Calculated properties

K2 Pa1 S3 (space group No. 12)
functional: HSE06
calculated band gap: 2.4 eV

I2 Se2 Th1 (space group No. 2)
functional: r2SCAN+rVV10
calculated band gap: 2.1 eV

Ga1 Si3 Sr2 (space group No. 25)
functional: r2SCAN
calculated band gap: 0.0 eV

Cu3 Mo2 O9 (space group No. 2)
functional: HSE06
calculated band gap: 3.5 eV

H4 I5 U1 (space group No. 79)
functional: HSE06
calculated band gap: 1.6 eV

K3Ca2TcO6 (space group C2/m)
functional: HSE06
calculated band gap: 1.8 eV

Ag1 Li1 O14 S4 (space group No. 2)
functional: r2SCAN
calculated band gap: 1.4 eV

C₆H₂₀Cl₄N₄ (space group No. 12)
functional: HSE06
calculated band gap: 5.2 eV